{"compound": "Mg2GaCr3S8", "space_group": "R-3m, no. 166", "method": "r²SCAN", "rms thermal displacement of S atoms parallel to c at 298 K [Å]": 0.084, "298 K rms displacement ⟨u_⊥c²⟩^(1/2) of sulfur atoms [Å]": 0.083}
{"compound": "BiNi2ScO6", "space_group": "R3, no. 146", "method": "r2SCAN+U", "rms thermal displacement of O atoms parallel to c at 298 K [Å]": 0.077, "298 K rms displacement ⟨u_⊥c²⟩^(1/2) of oxygen atoms [Å]": 0.072}